Computed values

Within r²SCAN+U, CuPO4 in C2/c is found to have a share of the heat-carrying phonons' scattering that is by four-phonon collisions at 300 K by the Boltzmann equation in r2SCAN+U of 11.3 %.
Within r²SCAN with independent particles and HSE06's gap, where absorption reaches 1 per μm, sulvanite Cu3TaS4 (remark: by direct transitions alone, 0.55 eV above the indirect gap) is found to have a photon energy at which absorption reaches 1 per μm of 3.53 eV.
The (20-21) surface of Lu2Se in P63/mmc was studied in r²SCAN+rVV10, where its surface energy equals 1.15 J/m2.
Within rev-vdW-DF2, Ir2B in P63/mmc is found to have a computed band gap of 0.00 eV.
Within r²SCAN, static, by perturbation theory, Ag2ZnIn2S5 in C2221 is found to have a powder-averaged static d of 12.51 pm/V and a largest static d for like polarisations of 17.10 pm/V.
Ag2WSe4 in I-42m was studied in PBEsol, with HSE06's band energies, where its acoustic phonons' share of the electrons' resistance, to the nearest 5% equals 35 %, its momentum relaxation time of electrons equals 56 fs, its electron mobility from full matrix elements, along the best axis equals 220 cm²/(V s), its size of the Seebeck coefficient with 10¹⁸ electrons per cm³, by that model equals 390 μV/K, its electrons' density-of-states mass on HSE06's bands equals 0.68 mₑ and its electron mobility in the basal plane equals 220 cm²/(V s).
Within DFT (r2SCAN), SrPd4Sb2 in P42/mnm is found to have a formation energy of -0.67 eV/atom.
Within r²SCAN+rVV10, the (10-14) facet of 9R Li in R-3m is found to have a surface energy of 0.54 J/m2.
LaPd5 in Cmmm was studied in DFT (r2SCAN), where its magnetic moment equals 0.00 μB/atom.
Within r²SCANh, AgBSe2 in I-42d is found to have a computed least direct gap of 2.69 eV, a computed band gap with spin-orbit coupling of 2.66 eV, a density of 6.03 g/cm³ and an energy above competing phases of 46 meV/atom.
Within DFT (r2SCAN), the (110) facet of Fe4AlGe in F-43m is found to have a surface energy of 1.06 J/m2.
MgRhP in P213 was studied in DFT (r2SCAN), where its formation energy equals -0.62 eV/atom.